DFT results

A surface Ir atom (bonded to H and 9 Ir; 1.2 Å below the adsorbate-free surface's top heavy atom) beside intact adsorbed SiH(NMe2)3 on (111) surface of iridium with 25% of its fcc hollows occupied by oxygen in a 2×2 superstructure (coverage 0.98 × 10¹⁴ cm⁻²) was studied in PBEsol ΔSCF on r2SCAN+rVV10 geometries (remark: its lab check passed, but had no case like this; at best metastable, as a reacted form is lower), where its Ir 4f7/2 BE (vs. EF, one-point calibration to experiment) equals 60.40 eV and its binding energy offset of the iridium 4f7/2 photoemission peak from the substrate's own peak equals -0.41 eV.